Calculations on the etch step I(g) → I (on the site's own Ge), with the surface's Ge-I parted (the first reaction of I• near the Ge-Si back bond of (*Si)GeI3) on Si(111) with one H on each top Si atom (1.15 nm² supercell) with transition-state theory on r²SCAN+rVV10 (remark: this method missed its lab check on barriers; a barrierless path may exist; another bond may react more easily; semilocal DFT tends to lower or remove radicals' barriers) yield a log10 of the rate constant of crossing the barrier in s⁻¹ (from the adsorbed state, 25 °C) of -0.6, a log10 of the rate constant of crossing the barrier in s⁻¹ (from the adsorbed state, 250 °C) of 5.1 and a log10 of the rate constant of crossing the barrier in s⁻¹ (from the adsorbed state, 600 °C) of 8.1.
Calculations on the reaction SnCl2(g) + H* → SnHCl2* (insertion in a surface bond) at a surface Ge atom next to Ge on H-saturated Si(001)-(2×1) surface (cell area 2.36 nm²) with transition-state theory on HSE06-D3(BJ)//r²SCAN+rVV10 with a CCSD(T) cluster correction (remark: not checked against measurements) yield a log10 of the rate constant of crossing the barrier in s⁻¹ (from the adsorbed state, 800 °C) of 6.0 and a log10 of the rate constant of crossing the barrier in s⁻¹ (from the adsorbed state, 1000 °C) of 7.1.
With transition-state theory on r²SCAN+rVV10, we obtain for the reaction O-MoCl4* + HCOOH → O-MoCl3(O2CH)* + HCl (co-reactant's ligand exchange; following O-H* + MoCl5 → O-MoCl4* + HCl; the grafted Mo is bonded to one O of the surface) on α-cristobalite SiO2(101) with 4.9 single silanols per nm² (1.63 nm² cell) (remark: this method missed its lab check on barriers; a lower path may exist) a log10 of the rate constant of crossing the barrier in s⁻¹ (from the adsorbed state, 300 °C) of 6.5 and a log10 of the rate constant of crossing the barrier in s⁻¹ (from the adsorbed state, 400 °C) of 7.6.